{"compound": "orthorhombic barium titanate (BaTiO3)", "space_group": "Amm2", "system": "uniaxial strain ∥ [100]: -2.4%", "method": "GGA-PBE", "strain energy per atom [meV/atom]": 3.938, "longitudinal stress in uniaxial tension (+) or compression (−) [GPa]": -3.824}